Task: estimate the HSE06 result for MnSnSe4 [P2/m] (up-down-up-down spin configuration) (remark: doubtful).
Answer: energy relative to the parallel start 88.94 meV per Mn atom

Q: What does BEEF-vdW give for Ge2MnSe4 [C2/m] (uud spin arrangement) (remark: doubtful)?
A: The energy relative to the parallel start is 3.144 meV per Mn atom.